Simulation summary

free-standing (100) slab of tetragonal (P42/nmc) Hf0.5Zr0.5O2 with 8 cation layers, cations ordered in alternating Hf and Zr planes, 2 H2O added to each face of the 37 Å² surface cell, Miller indices for a 3.6 × 3.6 × 5.2 Å cell by r2SCAN+rVV10 (remark: not checked against measurements; sensitive to the arrangement of H; the k-mesh can miss a band edge) => depth of the bulk conduction band minimum below the mean vacuum level of the two faces 0.80 eV
vacuum-separated ZrO2 (101) slab containing 8 cation planes and constructed from the non-centrosymmetric orthorhombic structure (space group Pca2_1), polar axis along c, 4 H2O adsorbed on each surface per 37 Å² cell by r2SCAN+rVV10 (remark: not checked against measurements; it may have no barrier to the lower form; some molecules are loosely bound and turn easily; sensitive to the arrangement of H; only metastable; the k-mesh can miss a band edge) => electron affinity χ of the positively poled surface, referenced to the bulk conduction band minimum 0.23 eV, depth of the bulk conduction band minimum below the vacuum level of the negative polar face 3.14 eV
Pbcn HfO2 (111) slab in vacuum (4 cation layers), indexing cell: 4.9 × 5.7 × 5.2 Å, adsorbates: none by one-shot HSE06 on r2SCAN+rVV10 orbitals and geometries (remark: not checked against measurements; it may have no barrier to the lower form; only metastable; the k-mesh can miss a band edge) => depth of the bulk conduction band minimum below the mean vacuum level of the two faces 2.00 eV